Calculated properties

DFT-PBEsol run on Cs3AsS4 (cesium tetrathioarsenate) (I-43m, cubic) (remark: without LO-TO splitting) finished: maximum zone-center phonon frequency (no LO-TO splitting) = 375 1/cm